First-principles data

At the DFT (PBEsol) level, Hf₃TiN₄ (space group P6̄m2, hexagonal) shows a density of states N(E) averaged over approximately EF ± 0.2 eV of 0.273 states/eV per atom.
According to r2SCAN meta-GGA, Sr (space group Im3̄m, cubic) has a density of states N(E) averaged over approximately EF ± 0.2 eV of 1.455 states/eV per atom, an average band velocity magnitude at EF of 2.949 10⁵ m/s, a free-carrier plasma energy averaged over all directions of 2.639 eV and a bulk resistivity × MFP, directional mean of 27.87 10⁻¹⁶ Ω m².
At the AM05 level, cubic ScN (-3.6% biaxial strain in the (001) plane, other dimensions held) shows a density of states N(E) averaged over approximately EF ± 0.2 eV of 0.040 states/eV per atom, an energy relative to the unstrained structure of 55.26 meV/atom and a ⟨σ∥⟩ (tension positive) of -23.96 GPa.
According to WC, WVC (space group I-4m2) has a density of states N(E) averaged over approximately EF ± 0.2 eV of 0.658 states/eV per atom.
According to PW91, Y₂Si (space group R3̄m, rhombohedral) has a density of states N(E) averaged over approximately EF ± 0.2 eV of 1.141 states/eV per atom and an average band velocity magnitude at EF of 2.409 10⁵ m/s.
At the r2SCAN meta-GGA level, RuCu2Al (space group Fm-3m) shows a density of states N(E) averaged over approximately EF ± 0.2 eV of 0.601 states/eV per atom, an average band velocity magnitude at EF of 3.767 10⁵ m/s, an elastic modulus C11 of 183.6 GPa, an elastic modulus C12 of 192.2 GPa and an elastic modulus C44 of 111.3 GPa.
According to DFT-LDA, TaP (space group P6̄m2, hexagonal) (on the lattice of MoP) has a density of states N(E) averaged over approximately EF ± 0.2 eV of 0.157 states/eV per atom, an average band velocity magnitude at EF of 4.614 10⁵ m/s, a free-carrier plasma energy averaged over all directions of 2.571 eV, an intraband plasma frequency ωp (E ∥ ab) of 2.325 eV, an intraband plasma energy for polarisation parallel to the c axis of 3.004 eV and a bulk resistivity × MFP, directional mean of 38.00 10⁻¹⁶ Ω m².
According to r2SCAN meta-GGA, MoPd₃ (space group I4/mmm, tetragonal) (on the lattice of NbPd3) has a density of states N(E) averaged over approximately EF ± 0.2 eV of 0.767 states/eV per atom, an average band velocity magnitude at EF of 3.782 10⁵ m/s, a free-carrier plasma energy averaged over all directions of 4.686 eV, an intraband plasma frequency ωp (E ∥ ab) of 5.409 eV, an intraband plasma energy for polarisation parallel to the c axis of 2.717 eV and a bulk resistivity × MFP, directional mean of 9.896 10⁻¹⁶ Ω m².